* orthorhombic VMo in Cmmm, orthorhombic, in the unit cell of VAl: N12-SX calculated energy gap 0.00 eV
* wurtzite boron phosphide in P6₃mc, hexagonal, biaxial ε_∥ = +0.75%, (112̄0) plane: HSE a-axis lattice constant 3.200 Å, unit cell dimension c 5.317 Å, ρ 2.957 g/cm3, mean nearest-neighbour distance 1.959 Å, smallest first-neighbour distance of phosphorus 1.959 Å, longest P–neighbour distance in the first coordination sphere 1.989 Å; vs experimental value: unstrained BP (cubic, F-43m): density = 2.9 g/cm³ (298 K)
* tetragonal MgScSi₂ in P4/mmm, tetragonal: HSE elastic constant C13 56.02 GPa, elastic constant C33 198.3 GPa, elastic constant C44 35.22 GPa, ν (Hill average) 0.308, longitudinal acoustic velocity (polycrystalline average) 6.597 km s⁻¹, polycrystalline transverse sound velocity 3.473 km s⁻¹
* tetragonal ordered Hg₀.₂Cd₀.₈Se in I4̄, tetragonal: DFT-LDA (remark: doubtful: it includes the strain energy of another functional's geometry) E_f -0.46 eV atom⁻¹
* cubic CrIr₃ in Pm3̄m, cubic, ε = +3% along [111], all other strain components zero: GGA-PBEsol electronic DOS in a window of about ±0.2 eV centered on the Fermi energy 0.741 states/eV per atom, average Fermi velocity 5.456 10⁵ m/s, spin polarization near the Fermi level 41.39 %, maximum atom-resolved spin moment 1.725 μB, ΔE vs. the undeformed cell 25.89 meV/atom, axial stress under uniaxial loading (tensile positive) 19.57 GPa
* trigonal SrCa₂As₂ in P3̄m1, trigonal: optB88-vdW calculated smallest valence-to-conduction band gap at the same k-point 1.778 eV
* rhombohedral thallium hexafluoroantimonate in R3̄m, rhombohedral, shear strain of +1.5% between the [11̄00] and [112̄0] directions: HSE06+BSE exciton binding energy (lowest direct state) 2.208 eV, energy of the lowest optically active exciton 4.184 eV, refractive index at 589 nm including excitonic effects 1.735
* Ge4SiC3 in P3m1: GGA-PBEsol electronic DOS in a window of about ±0.2 eV centered on the Fermi energy 0.167 states/eV per atom
* tetragonal ordered GaP₀.₄As₀.₄Sb₀.₂ in I4̄m2, tetragonal: GGA-PBEsol (remark: without LO-TO splitting) highest-frequency Γ mode without LO–TO splitting 345 cm^-1
* In2O3 in Pbcn, -0.75% uniaxial strain along [010]: evGW0@PBEsol calculated energy gap 1.93 eV; vs experimental value: unstrained In2O3 (cubic, Ia-3): band gap = 2.8 eV
* orthorhombic MoTa₃ in Immm, orthorhombic, at p = 8 GPa: PET-OMAD-S (machine-learned potential) lowest optical-branch frequency at the BZ center (negative for an imaginary mode) 125.5 cm^-1
* Al5As4Sb in Imm2: MN15 calculated smallest valence-to-conduction band gap at the same k-point 2.827 eV
* ZrWIr6 in P-6m2: r²SCAN+D3(BJ) cell volume per atom 14.8 Å3/atom
* gamma-InSe in R3m, -2% uniaxial strain along [1-100]: rVV10 ΔE vs. the undeformed cell 1.902 meV/atom, axial stress under uniaxial loading (tensile positive) -0.988 GPa
* tetragonal LaY₃O in P4/mmm, tetragonal: HSE cell volume per atom 25.7 Å3/atom
* Cs2RbRhF6 in R-3: DFT-LDA Debye temperature from elastic constants 160.6 K